First-principles data

sellaite (MgF2), Zr incorporated on the Mg sublattice by DD-RSH-CAM => emission bandwidth at room temperature for hole capture by a center of charge +1 0.89 eV
freestanding (100)-oriented cubic fluorite CeO2 (Fm-3m) film 6 cation layers thick, double-sided H2O adsorption, 3 per side per 29 Å² cell by HSE06 on r2SCAN+rVV10 geometries (remark: not checked against measurements) => energy relative to the bulk cubic (fluorite, Fm-3m) phase and free H2O at 0 K -53.9 meV per cation
wurtzite Al0.67Sc0.33N doped with 8.33% Ga on the cation sites, (0001) film, equibiaxial strain -3%, one SQS realization, cell contents Al28Sc16Ga4N48 by r2SCAN+rVV10 => average effective coordination number of N 3.8, d_mean(N), bond length 1.929 Å
Al(N(CH3)2)Cl2* → Al(N(CH3)2)Cl* + Cl* on the Al/Ir-terminated IrAl(110) surface by rev-vdW-DF2 (remark: this method missed its lab check) => activation energy (E_a) relative to the adsorbed reactant state 0.29 eV, apparent activation barrier, referenced to the gas-phase reactant -2.27 eV